First-principles data

According to r²SCAN, Ti2TaCd (Fm-3m) has a density of states within about 0.2 eV of the Fermi energy of 1.143 states/eV per atom, a mean Fermi velocity ⟨vF⟩ of 2.822 10⁵ m/s, a polarization-averaged intraband plasma energy of 3.926 eV and an orientationally averaged ρλ figure of merit of 9.909 10⁻¹⁶ Ω m². According to MS0, SrNb2Se6 (C2/m) has a calculated direct gap Eg,dir of 0.803 eV. According to AM05, monoclinic NbTaCaO6 (Cm) has an average volume per atom of 14 A^3/atom. According to HSE, trigonal AlRh2Si2 (P-3m1) (on the lattice of Ni2AlSi2) has a calculated bandgap energy of 0.0 eV.